DFT results

- Co3Se4, (001) film, about 11 Å thick, with S for the outermost Se: DFT-LDA N(E) within ~0.2 eV of EF 0.930 states/eV per atom
- AgBiPI in R3m: r2SCAN meta-GGA (remark: doubtful: the k-points may have missed a band edge, or a crossing of bands) computed energy band gap 0.16 eV
- Ga₆Al₁₂P₃Si₂As₁₃ in P31m, dopants close together: PET-OMat-S (machine-learned potential) pair interaction energy E_int (negative values indicate attraction) -0.002 eV
- TiMo₂VTe₈ in Pm: PBE+D3(BJ) V/N 24.0 Å^3/atom